According to r2SCAN, AlIn<sub>3</sub>Au<sub>2</sub>Ca<sub>2</sub> (space group Cm) has a L* (CIELAB colour) of 80, a CIE 1976 a* coordinate of 1, a b* value of -5 and a C* (CIELAB color) of 5.